Calculations on the gas-phase dissociative electron attachment e⁻ + GaMe2(OPh) → GaMe2 + OPh⁻ with r2SCAN-D4//ωB97X-D3(BJ) (remark: not checked against measurements) yield a thermochemical threshold energy at 0 K of 1.15 eV. Calculations on lithium interstitial in amorphous La2Si2O7 (charge state +1, averaged over cells) with HSE06 on r2SCAN geometries (remark: not checked against measurements; a learned potential made the glass) yield a barrier to migrate 10 Å from its lowest site of 1.38 eV. Calculations on an O atom (of a hydroxyl; neighbours Zn at 2.00 Å (which has 4 O), In at 2.16 Å (5 O), In at 2.60 Å (6 O); H at 0.977 Å; 0.98 Å from the defect) at interstitial H (charge +1; as a hydroxyl; nearest metals Zn at 2.3 Å, In at 2.5 Å, Zn at 2.8 Å, In at 2.9 Å and Zn at 3.1 Å) in amorphous InGaZnO4 generated with a cooling rate of 270 K/ps with LAK on r2SCAN geometries (remark: such values missed their lab check; a learned potential made the glass) yield a quadrupole coupling C_Q of ¹⁷O of -5.86 MHz and a field-gradient asymmetry η of 0.49. With scalar-relativistic r2SCAN, we obtain for a pair of neutral Te and W atoms in vacuum (lowest-lying electronic state obtained) a highest occupied orbital energy (1.5 Å apart) of -3.89 eV, a highest occupied orbital energy (1.6 Å apart) of -4.80 eV, a highest occupied orbital energy (1.8 Å apart) of -4.70 eV, a highest occupied orbital energy (2 Å apart) of -4.72 eV, a highest occupied orbital energy (2.2 Å apart) of -4.05 eV and a highest occupied orbital energy (2.4 Å apart) of -4.31 eV. Calculations on the band of the twist of CH2 bonded to C and Si (mixed with the rock of CH3 bonded to C; the lower in wavenumber of 2 such; one mode per cell) at the reacting site after the step O-H* + Si(nPr)Cl3 → O-Si(nPr)Cl2* + HCl on hydroxylated (101) face of α-cristobalite SiO2 with 4.9 OH nm⁻² present as single silanols (1.6 nm² surface cell) with rev-vdW-DF2 (remark: such values missed their lab check in r2SCAN+rVV10; the product may have lower forms) yield a harmonic wavenumber of 990 cm-1. Calculations on a W-on-Ge substitution (WGe) in argutite (GeO2) (lowest-energy configuration for each charge state) with DFT-HSE06 (remark: the supercell may bias an open shell's anisotropy; not checked against measurements) yield a lowest principal value of the elastic dipole (positive if it expands the crystal) (charge 0) of 8.2 eV, a middle principal value of the elastic dipole (positive if it expands the crystal) (charge 0) of 10.8 eV and a highest principal value of the elastic dipole (positive if it expands the crystal) (charge 0) of 18.2 eV. Calculations on (111) cleavage with V replacing Al atoms at the fracture plane in Al [Fm-3m, cubic] (Γ_V = 3.63 nm⁻² (1 per 4 primitive 2D cells), cell charge q = 0, cleaved between atomic planes spaced by 2.30 Å) with r2SCAN+rVV10 on r2SCAN geometries (remark: not checked against measurements) yield a relaxed work of separation (both faces together) of 2.42 J/m². With B2GP-PLYP-D3(BJ)//ωB97X-D3(BJ), we obtain for the CF3SO3⁺ (rearranged) + H + 2e⁻ channel in the electron ionization of gas-phase CF3SO3H (parent molecule: trifluoromethanesulfonic acid) (remark: not checked against measurements) a thermochemical threshold energy at 0 K of 13.04 eV. Calculations on a bilayer of α-In2Se3-type In2S3 (fourfold side up) on α-In2Se3-type In2S3 (fourfold side down) in AbBcA CaBbC stacking (sites lettered from the bottom, anions in capitals) with r2SCAN+rVV10 (remark: not checked against measurements) yield an energy relative to AbBcA BcAaB stacking of -1.66 meV per unit cell, an interlayer spacing between the facing atomic planes of 3.016 Å, an interlayer shear mode of rigid layers of 14.9 cm-1 and an interlayer breathing mode of rigid layers of 26.6 cm-1. With DFT-r2SCAN, we obtain for an O atom (bonded to 3 In and 1 Ga; 2.79 Å from the defect) at an O vacancy (charge 0; the missing O was bonded to 4 In; nearest metals In at 1.7 Å, In at 1.9 Å, In at 2.4 Å, In at 2.7 Å and In at 3.5 Å) in amorphous In-Ga-Zn oxide (In:Ga:Zn = 4:1:1) (remark: such values missed their lab check; a learned potential made the glass) a quadrupole coupling C_Q of ¹⁷O of 4.10 MHz and a field-gradient asymmetry η of 0.44. With RPBE//r2SCAN+rVV10, we obtain for the reaction Hf(OCH3)3* + Cl* → Hf vacancy + HfCl(OCH3)3(g) at a top Hf atom (originally bonded to 4 O and 3 Cl) on chlorinated m-HfO2(-111) with 9.2 Cl/nm² (1.31 nm² supercell) (remark: not checked against measurements; includes the strain of a crowded layer; may include a rearrangement of the surface) a desorption energy of the etch product of 0.22 eV. With rev-vdW-DF2, we obtain for formation of TiI3* and CH4* from Ti(CH3)I3* and H* on Al-terminated γ-TiAl(110) a Ti-C distance in the transition state (breaking bond) of 2.28 Å, a C-H distance in the transition state (forming bond) of 1.57 Å, a magnitude of the transition state's imaginary frequency (rigid slab) of 1172 cm-1, a net Bader charge on the adsorbate in the transition state of -1.43 e and a zero-point correction to the forward barrier of -0.04 eV. Calculations on MoCl5 adsorbed on a full inhibitor layer of butyl(dimethylamino)dimethylsilane (bound by SiMe2(nBu)(NMe2) → SiC8H20N* + ½ H2; 2.0 per nm²), less one molecule per cell, on bare Mo(110) surface (surface cell area 1.54 nm²) with transition-state theory on optB88-vdW//r2SCAN+rVV10 (remark: not checked against measurements; with estimated vibrations) yield a Arrhenius activation energy of molecular desorption (400 °C) of 6.08 eV, a log10 of the rate constant of molecular desorption in s⁻¹ (250 °C) of -40.6, a log10 of the rate constant of molecular desorption in s⁻¹ (400 °C) of -27.5 and a log10 of the rate constant of molecular desorption in s⁻¹ (550 °C) of -19.2. With a mean-field microkinetic model on rev-vdW-DF2 (worse than guessing on published processes), we obtain for thermal ALD, film: Mo3Si, starting surface: Mo3Si(110), Si-terminated, pulse sequence: Mo(C6H6)2, SiH2I2 (doses: 10 Pa for 2 s then 100 Pa for 10 s, with 5 s purges) (remark: this model missed its lab check; the model has no sink for the precursor's carbon, so any that stays limits growth; no growth of Mo3Si, with solid SiC favoured; that may be false, as this functional puts deposition too far uphill; not yet steady) a net Mo growth per cycle (200 °C) of 0.00 atoms/nm² and a net Si growth per cycle (200 °C) of 0.0094 atoms/nm². Calculations on HfO2 with the monoclinic P21/c structure, Cd acceptors on 9.38% of the cation sublattice, O-site vacancies (4.69%) providing charge compensation (zero external stress, random alloy modelled by one Hf29Cd3O61 SQS) with HSE06 on r2SCAN+rVV10 geometries (remark: not checked against measurements) yield a highest filled level relative to the polar Pca21 phase's (aligned at the anions) of -0.12 eV and a lowest empty level relative to the polar Pca21 phase's (aligned at the anions) of 0.10 eV. With PBEsol (partly with r2SCAN force constants) + T-matrix and Boltzmann transport, we obtain for a W-on-Al substitution (WAl) in sapphire (Al2O3) (1×10²⁰ cm⁻³ of defects in the +3 charge state, neglecting phonon-carrier scattering) (remark: the same calculation in r2SCAN missed its lab check on dopants that give free carriers; the defect's scattering is probably a little low) a lattice thermal conductivity at 300 K (perpendicular to c) of 21.9 W/(m K) and a lattice thermal conductivity at 300 K (along c) of 22.2 W/(m K). With LAK on r2SCAN geometries, we obtain for an O atom (neighbours Ga at 1.87 Å (which has 5 O), Ga at 1.95 Å (5 O), In at 2.11 Å (3 O); 3.83 Å from the defect) at an O vacancy holding one H (charge 0; as H on metal; the missing O was bonded to 1 In and 3 Ga; nearest metals Ga at 2.1 Å, In at 2.1 Å, Ga at 2.3 Å, Ga at 2.4 Å and Ga at 3.3 Å) in In-Ga-O in the amorphous phase (In:Ga at. ratio 1:2) (remark: a learned potential made the glass; this form is never the stable one in HSE06) a net s spin on the atom (in its PAW sphere) of 0.005 electrons and a net p spin on the atom (in its PAW sphere) of 0.052 electrons. With DFT-r2SCAN, we obtain for an O atom (bonded to 1 Ga and 2 Zn; to 1 Ga and 3 Zn without the defect; 3.01 Å from the defect) at an O vacancy (charge +2; the missing O was bonded to 2 In, 1 Ga and 1 Zn; nearest metals In at 2.4 Å, In at 2.5 Å, Zn at 2.6 Å, Ga at 2.8 Å and Zn at 2.9 Å) in amorphous In-Ga-Zn oxide (In:Ga:Zn = 2:1:3) (remark: not checked against measurements; a learned potential made the glass; without the cell's charged background, about 0.2 eV higher per unit of positive charge; with the core hole its sign may differ) an initial-state O 1s binding-energy shift (relative to its element's mean in the defect-free film) of -0.36 eV and an initial-state O 1s binding-energy shift (relative to the same atom without the defect) of -0.14 eV. With binary-encounter-Bethe (BEB) theory on Hartree-Fock orbitals with an ωB97M-V threshold, we obtain for gaseous ZnF(OH) (name: fluoro(hydroxo)zinc) (remark: not checked against measurements) a total electron-impact ionization cross section at 12 eV of 0.0192 Å², a total electron-impact ionization cross section at 15 eV of 0.257 Å², a total electron-impact ionization cross section at 20 eV of 1.09 Å², a total electron-impact ionization cross section at 30 eV of 2.64 Å², a total electron-impact ionization cross section at 50 eV of 4.34 Å² and a total electron-impact ionization cross section at 70 eV of 5.07 Å². With RPBE + defect scattering theory, we obtain for a chlorine-on-rhodium substitution in Rh2Si [Pnma, #62] (Wyckoff 4c site of Rh, shortest interatomic distance 2.39 Å (to Si)) (remark: not checked against measurements; another form has nearly the same energy) a residual resistivity in the dilute limit (averaged over directions) of 64.0 μΩ cm per at.%. Calculations on the aqueous cleavage of the Si-C bond of Si(OH)3-C≡CH (a cluster model of a low-k film, as made or after a plasma) by HF2⁻ (3 further explicit waters, etchant at 1 mol/L, associative path) with DLPNO-CCSD(T)/CBS//B3LYP-D4 plus ωB97M-V/SMD solvation (remark: this method missed its lab check; B3LYP-D4 and ωB97M-V disagree, so the saddle may be misplaced) yield a Gibbs energy barrier at 25 °C (largest rise from the reactants or any minimum reached first) of 60.8 kJ/mol and a log10 of the Eyring rate per bond in s⁻¹ (25 °C, 1 mol/L of etchant) of 2.1. Calculations on the reaction Si-CH3 + CH3OH → Si-OCH3 + CH4 of one molecule with one Si-CH3 bond in methylated silica glass (SiCOH) with three Si atoms for every two methyl groups (simulation cell Si27C18O45H54) (transition structure for one typical scissile bond (originally 1.83 Å), attack at Si bearing 3 O and 1 C, leaving-group C attached to 3 H and 1 Si at 108°, 111° and 113° to the intact bond) with r2SCAN+rVV10 (remark: the glass is a bond-switching model) yield a Bader charge of the attacked Si of 3.20 e, a Bader charge of the leaving C of -0.65 e, a Bader charge of the molecule's O of -1.32 e and a Bader charge of the transferred H of 0.46 e. Calculations on interstitial H near the interface of SiO2 on Si0.5Ge0.5(001) strained to Si (8.4 Å into the Si0.5Ge0.5 from interface 1, bonded to 1 Ge + 1 Si at charge +1, bonded to 1 Si at charge -1) with DFT-HSE06 (remark: one site in one model; this method missed its lab check) yield an isotropic Ge-73 hyperfine coupling of the atom with the most spin (charge state 0) of -76.4 MHz. Calculations on nitrogen substituting for oxygen in amorphous indium gallium zinc oxide (In:Ga:Zn = 3:1:2) (O site originally coordinated by three In at 2.07, 2.13 and 2.15 Å, Fermi level at the CBM, relative to ½N2 and ½O2) with DD-PBE0 (remark: a learned potential made the glass; not checked against measurements, and a related check on crystals missed; one site in one model; includes a lasting rearrangement of the glass) yield a formation energy (charge +1) of 5.52 eV.